Computed values

| Crystal | Symmetry | Case | Method | Remark | Result |
|---|---|---|---|---|---|
| Li4Na2HgPb | P4/mmm, tetragonal | - | DFT-PBE | - | electronic DOS in a window of about ±0.4 eV centered on the Fermi energy 0.386 states/eV per atom |
| TiMoS2Se2 | P3m1, trigonal | neutral selenium-on-molybdenum antisite defect, 24 atoms/cell | RPBE | - | electronic DOS in a window of about ±0.4 eV centered on the Fermi energy 0.435 states/eV per atom |
| ZrTaC2 | R-3m, rhombohedral | neutral tantalum vacancy, 28 atoms/cell | DFT-PBE | - | electronic DOS in a window of about ±0.4 eV centered on the Fermi energy 0.255 states/eV per atom |
| rock salt indium(II) telluride | - | neutral indium vacancy, 32 atoms/cell | DFT-PBE | - | electronic DOS in a window of about ±0.4 eV centered on the Fermi energy 0.403 states/eV per atom |
| ZrWS2Se2 | P3m1 | Cl substituting for S (next to 3 Zr), 25% Cl | PBE+D3(BJ) | - | electronic DOS in a window of about ±0.4 eV centered on the Fermi energy 0.325 states/eV per atom |
| HfW3O8 | P1, triclinic | - | revTPSS | - | electronic DOS in a window of about ±0.4 eV centered on the Fermi energy 0.412 states/eV per atom |
| TaNbVC2N | Pm | - | SCAN | - | electronic DOS in a window of about ±0.4 eV centered on the Fermi energy 0.434 states/eV per atom |
| ZnAl | R-3m, rhombohedral | silicon-on-aluminum substitution, 1/16 substitution | DFT-PBE | - | electronic DOS in a window of about ±0.4 eV centered on the Fermi energy 0.341 states/eV per atom |
| Be2MnCo | Fm-3m, cubic | - | DFT-PBEsol | - | electronic DOS in a window of about ±0.4 eV centered on the Fermi energy 0.440 states/eV per atom; electron spin polarization in an energy window around EF -32.15 %; largest single-site spin moment (m_max) 2.451 μB |
| Hf2Zr2CN3 | R-3m | - | WC | - | electronic DOS in a window of about ±0.4 eV centered on the Fermi energy 0.289 states/eV per atom |
| Hf3CN2 | Fmmm, orthorhombic | - | DFT-PBEsol | - | electronic DOS in a window of about ±0.4 eV centered on the Fermi energy 0.225 states/eV per atom |
| CuIn5O8 | F-43m, cubic | neutral indium vacancy (6-fold site), 28 atoms/cell | DFT-PBE | doubtful | electronic DOS in a window of about ±0.4 eV centered on the Fermi energy 0.413 states/eV per atom |
| rock salt europium sulphide | - | antimony-on-sulfur substitution, 12.5% Sb-doped | DFT-PBEsol | - | electronic DOS in a window of about ±0.4 eV centered on the Fermi energy 0.906 states/eV per atom; electron spin polarization in an energy window around EF 89.48 %; total magnetic moment per cell 54.91 μB; largest single-site spin moment (m_max) 6.741 μB |
| W2Mo2Se3Te5 | Pm, monoclinic | antimony-on-tellurium substitution (site 3 of 5), 20% Sb-doped | PBE+D3(BJ) | - | electronic DOS in a window of about ±0.4 eV centered on the Fermi energy 0.390 states/eV per atom |
| PbSnZnSe3 | P3m1, trigonal | neutral selenium vacancy (next to 3 Pb and 3 Sn), 24 atoms/cell | RPBE | - | electronic DOS in a window of about ±0.4 eV centered on the Fermi energy 0.158 states/eV per atom |
| CuAl2-type chromium diantimonide | - | neutral antimony vacancy, 24 atoms/cell | DFT-PBEsol | - | electronic DOS in a window of about ±0.4 eV centered on the Fermi energy 0.741 states/eV per atom; electron spin polarization in an energy window around EF 15.20 %; total magnetic moment per cell 16.16 μB; largest single-site spin moment (m_max) 2.210 μB |